Calculated properties

Hg3Zn2Se2Te3 in Cm, No. 8, (0 1 0) facet, thickness t = 4.3 Å
functional: r2SCAN meta-GGA
VBM depth below vacuum: 5.52 eV

beta-Ni2P2O7, (1 1 0) facet, thickness t = 9.9 Å
functional: BEEF-vdW
remark: not the ground state
VBM depth below vacuum: 6.98 eV

SrCaMgAsSb in Cmc21, No. 36, (1 0 0) facet, thickness t = 9.0 Å
functional: HISS
VBM depth below vacuum: 4.11 eV

GaAl2P3 in Cmc21, No. 36, (0 1 0) facet, thickness t = 10.0 Å
functional: SCAN
VBM depth below vacuum: 5.77 eV

BaAg2GeS4 in I222, No. 23, (1 0 0) facet, thickness t = 10.0 Å
functional: HISS
remark: doubtful: a label or description may not fit the structure that was computed
VBM depth below vacuum: 6.18 eV

MgZn2S3 in Cmc21, No. 36, (1 0 0) facet, thickness t = 11.6 Å
functional: LAK
VBM depth below vacuum: 6.88 eV

GdZnAsO in P4/nmm, No. 129, (1 0 0) facet, thickness t = 7.9 Å
functional: r2SCAN meta-GGA
VBM depth below vacuum: 3.80 eV

Sc2BiSbTe6 in Cm, No. 8, 2D sheet, 1L nanosheet
functional: r2SCAN+rVV10
remark: doubtful
VBM depth below vacuum: 5.41 eV

Cd4Se3Te in R3m, No. 160, (11-20) facet, thickness t = 6.6 Å
functional: DFT (PBEsol)
VBM depth below vacuum: 5.51 eV

KGeNO in Pca21, No. 29, (1 0 0) facet, thickness t = 14.4 Å
functional: HSE06 hybrid DFT
VBM depth below vacuum: 5.48 eV

SnPtSSe3 in Cm, No. 8, 2D sheet, 2-layer
functional: TASK
remark: doubtful
VBM depth below vacuum: 6.00 eV

MgSbSe2I in C2/m, No. 12, (1 0 0) facet, thickness t = 13.2 Å
functional: DFT (PBEsol)
VBM depth below vacuum: 5.40 eV

Mg2HgZnSe4 in I-42m, No. 121, (1 0 0) facet, thickness t = 5.9 Å
functional: HSEsol
VBM depth below vacuum: 6.31 eV

InGa3Te2Se2 in Cm, No. 8, 2D sheet, 2-layer
functional: MS0
remark: doubtful
VBM depth below vacuum: 5.41 eV

Ba2PdPH in P21/m, No. 11, (0 1 0) facet, thickness t = 8.8 Å
functional: DFT (PBEsol)
VBM depth below vacuum: 2.70 eV

BaCuBSe3 in C2/m, No. 12, (0 0 1) facet, thickness t = 21.2 Å
functional: SCAN+rVV10
VBM depth below vacuum: 4.49 eV